Simulation summary

CsCl-type AgF by r2SCAN + SOC (remark: The undoped crystal's own electrons and holes change the coefficient by 10 μV/K or more up to 10²¹ per cm³ at 300 K, up to 10²¹ at 600 K and up to 10²¹ at 900 K, and the second set's often at heavier doping and lower temperature too. Those values, of which some even have their sign reversed, hang on the overlap, and on giving electrons and holes the same relaxation time. r2SCAN can close a real gap. HSE06 gives these bands a gap of 1.18 eV) -> intrinsic σ/τ at 300 K 4.7 ×10¹⁸ per Ω m s, intrinsic σ/τ at 600 K 9.1 ×10¹⁸ per Ω m s, intrinsic σ/τ at 900 K 15 ×10¹⁸ per Ω m s
Ag2HgSiSe3S (Cm) by r2SCAN + SOC (remark: The undoped crystal's own electrons and holes change the coefficient by 10 μV/K or more up to 10¹⁸ per cm³ at 600 K and up to 10¹⁹ at 900 K, and the second set's often at heavier doping and lower temperature too. Those values, of which some even have their sign reversed, hang on the gap, and on giving electrons and holes the same relaxation time. r2SCAN usually makes a gap too narrow. HSE06 gives these bands a gap of 1.21 eV) -> electrical conductivity per relaxation time σ/τ of the undoped material in its most conductive direction at 600 K 0.013 ×10¹⁸ per Ω m s, electrical conductivity per relaxation time σ/τ of the undoped material in its most conductive direction at 900 K 0.20 ×10¹⁸ per Ω m s, undoped σ/τ along the second-best conducting axis at 600 K 0.0067 ×10¹⁸ per Ω m s, undoped σ/τ along the second-best conducting axis at 900 K 0.099 ×10¹⁸ per Ω m s, undoped σ/τ along the least conducting axis at 600 K 0.0056 ×10¹⁸ per Ω m s, undoped σ/τ along the least conducting axis at 900 K 0.089 ×10¹⁸ per Ω m s
HgSnSe (P3m1) by r2SCAN + SOC (remark: The undoped crystal's own electrons and holes change the coefficient by 10 μV/K or more up to 10²⁰ per cm³ at 300 K, up to 10²¹ at 600 K and up to 10²¹ at 900 K, and the second set's often at heavier doping and lower temperature too. Those values, of which some even have their sign reversed, hang on the overlap, and on giving electrons and holes the same relaxation time. r2SCAN can close a real gap. HSE06 gives these bands no gap) -> conductivity-to-relaxation-time ratio (undoped, a direction, 300 K) 50 ×10¹⁸ per Ω m s, conductivity-to-relaxation-time ratio (undoped, a direction, 600 K) 57 ×10¹⁸ per Ω m s, conductivity-to-relaxation-time ratio (undoped, a direction, 900 K) 67 ×10¹⁸ per Ω m s, σ_cc/τ at zero doping and T = 300 K 66 ×10¹⁸ per Ω m s, σ_cc/τ at zero doping and T = 600 K 75 ×10¹⁸ per Ω m s, σ_cc/τ at zero doping and T = 900 K 87 ×10¹⁸ per Ω m s
Y2CrN4 (P21/m) by r2SCAN + SOC -> intrinsic σ/τ at 900 K 0.0013 ×10¹⁸ per Ω m s
bismuth copper tin sulfide BiCuSnS4 (Imma) by HSE06 + SOC -> intrinsic σ/τ at 300 K 0.0086 ×10¹⁸ per Ω m s, intrinsic σ/τ at 600 K 0.39 ×10¹⁸ per Ω m s, intrinsic σ/τ at 900 K 1.7 ×10¹⁸ per Ω m s
tantalum nickel telluride TaNiTe5 (Cmcm) by HSE06 + SOC -> intrinsic σ/τ at 300 K 170 ×10¹⁸ per Ω m s, intrinsic σ/τ at 600 K 170 ×10¹⁸ per Ω m s, intrinsic σ/τ at 900 K 170 ×10¹⁸ per Ω m s
Ag2SnSe2S (Cmc2_1) by HSE06 + SOC -> conductivity-to-relaxation-time ratio (undoped, a direction, 600 K) 0.0020 ×10¹⁸ per Ω m s, conductivity-to-relaxation-time ratio (undoped, a direction, 900 K) 0.046 ×10¹⁸ per Ω m s, intrinsic b-axis conductivity normalised by the relaxation time τ at 600 K 0.0024 ×10¹⁸ per Ω m s, intrinsic b-axis conductivity normalised by the relaxation time τ at 900 K 0.056 ×10¹⁸ per Ω m s, σ_cc/τ at zero doping and T = 600 K 0.0032 ×10¹⁸ per Ω m s, σ_cc/τ at zero doping and T = 900 K 0.075 ×10¹⁸ per Ω m s
Ba2AlTe4 (P21/m) by HSE06 + SOC -> electrical conductivity per relaxation time σ/τ of the undoped material in its most conductive direction at 300 K 600 ×10¹⁸ per Ω m s, electrical conductivity per relaxation time σ/τ of the undoped material in its most conductive direction at 600 K 590 ×10¹⁸ per Ω m s, electrical conductivity per relaxation time σ/τ of the undoped material in its most conductive direction at 900 K 590 ×10¹⁸ per Ω m s, undoped σ/τ along the second-best conducting axis at 300 K 0.15 ×10¹⁸ per Ω m s, undoped σ/τ along the second-best conducting axis at 600 K 0.15 ×10¹⁸ per Ω m s, undoped σ/τ along the second-best conducting axis at 900 K 0.15 ×10¹⁸ per Ω m s
BaAg2SnTeS3 (P1) by HSE06 + SOC -> intrinsic σ/τ at 600 K 7.9e-06 ×10¹⁸ per Ω m s, intrinsic σ/τ at 900 K 0.0011 ×10¹⁸ per Ω m s
La4N2S3 (Pnnm) by r2SCAN + SOC -> intrinsic σ/τ at 900 K 0.0012 ×10¹⁸ per Ω m s
calcium gold nitride Ca2AuN (Cmcm) by r2SCAN + SOC (remark: The undoped crystal's own electrons and holes change the coefficient by 10 μV/K or more up to 10²⁰ per cm³ at 300 K, up to 10²⁰ at 600 K and up to 10²¹ at 900 K, and the second set's often at heavier doping and lower temperature too. Those values, of which some even have their sign reversed, hang on the overlap, and on giving electrons and holes the same relaxation time. r2SCAN can close a real gap. HSE06 gives these bands no gap) -> σ_cc/τ at zero doping and T = 300 K 35 ×10¹⁸ per Ω m s, σ_cc/τ at zero doping and T = 600 K 43 ×10¹⁸ per Ω m s, σ_cc/τ at zero doping and T = 900 K 50 ×10¹⁸ per Ω m s
copper indium sulfide CuInS2 (Pna2_1) by r2SCAN + SOC (remark: The undoped crystal's own electrons and holes change the coefficient by 10 μV/K or more up to 10¹⁹ per cm³ at 600 K and up to 10²⁰ at 900 K, and the second set's often at heavier doping and lower temperature too. Those values, of which some even have their sign reversed, hang on the gap, and on giving electrons and holes the same relaxation time. r2SCAN usually makes a gap too narrow. HSE06 gives these bands a gap of 1.21 eV) -> σ_cc/τ at zero doping and T = 300 K 0.0011 ×10¹⁸ per Ω m s, σ_cc/τ at zero doping and T = 600 K 0.13 ×10¹⁸ per Ω m s, σ_cc/τ at zero doping and T = 900 K 0.79 ×10¹⁸ per Ω m s